First-principles data

formula  space group  theory  result
orthorhombic NaGa(SeO₃)₂  Pnma, no. 62  r2SCAN  shortest Se–O bond length 1.69 Å; shortest Ga–O bond length 1.93 Å; shortest Na–O bond length 2.45 Å
tetragonal lead telluride (PbTe₃)  I4/mmm, no. 139  r2SCAN+rVV10  shortest Pb–Te bond length 3.19 Å
In2Sn7  P-31m  r2SCAN  closest Sn–Sn contact distance 3.34 Å; closest In–In contact distance 3.36 Å; shortest In–Sn bond length 3.36 Å
Rh4Sn5  Fmmm  r2SCAN  shortest Rh–Sn bond length 2.63 Å
hexagonal strontium cerium nitride (SrCe₂N₃)  P6₃/mmc, no. 194  r2SCAN  shortest Ce–N bond length 2.42 Å; shortest Sr–N bond length 2.74 Å
K2PdO3  P63/mcm  r2SCAN  shortest Pd–O bond length 2.05 Å; shortest K–O bond length 2.69 Å
orthorhombic Hf-Cu-Ga compound HfCuGa₂  Cmcm, no. 63  r2SCAN  shortest Cu–Ga bond length 2.51 Å; shortest Hf–Ga bond length 2.81 Å
Ba3SrSn2  Ibam  r2SCAN  shortest Sr–Sn bond length 3.41 Å; shortest Ba–Sn bond length 3.44 Å
hexagonal Ni-Ru-Rh compound Ni₃RuRh₃  P6₃/m, no. 176  r2SCAN  closest Ni–Ni contact distance 2.52 Å; shortest Ni–Rh bond length 2.53 Å; shortest Ru–Rh bond length 2.60 Å
triclinic C₈H₅ClN₂O₆  P-1, no. 2  r2SCAN+rVV10  shortest C–H bond length 1.08 Å; shortest C–O bond length 1.21 Å; shortest O–N bond length 1.22 Å; closest C–C contact distance 1.38 Å; shortest C–Cl bond length 1.71 Å
rhombohedral cesium lanthanum actinium selenide (Cs₄LaAc₃Se₈)  R-3m, no. 166  r2SCAN+rVV10  shortest La–Se bond length 3.06 Å; shortest Ac–Se bond length 3.12 Å; shortest Cs–Se bond length 3.63 Å
monoclinic La-Pd-Au compound La₃Pd₂Au₄  C2/m, no. 12  r2SCAN  shortest Pd–Au bond length 2.69 Å; shortest La–Pd bond length 3.12 Å
Ag3UCl8  C222  r2SCAN+U  shortest Ag–Cl bond length 2.44 Å; shortest U–Cl bond length 2.48 Å
tetragonal Sc-Rh-Ir compound Sc₃RhIr₂  P4/mmm, no. 123  r2SCAN  shortest Sc–Ir bond length 2.78 Å; shortest Sc–Rh bond length 2.78 Å
orthorhombic barium antimonide (BaSb)  Pbca, no. 61  r2SCAN+rVV10  closest Sb–Sb contact distance 2.88 Å; shortest Ba–Sb bond length 3.47 Å
tetragonal rubidium lanthanum iridium oxide (RbLa₉Ir₄O₂₄)  I4/m, no. 87  r2SCAN  shortest Ir–O bond length 1.90 Å; shortest La–O bond length 2.29 Å; shortest Rb–O bond length 2.72 Å